Simulation summary

AgIn (space group No. 187), +1% uniaxial strain along [11-20] by DFT-PBEsol => volume per atom 20.0 Å³/atom
InGa3S4 (space group P3m1) by PBE+D3(BJ) => volume per atom 22.7 Å³/atom
HgKMgNd (space group No. 216) by DFT-PBEsol => volume per atom 30.6 Å³/atom
NbS4W (space group No. 8), -1.2% biaxial strain in the (100) plane by GFN1-xTB (tight binding) => volume per atom 16.0 Å³/atom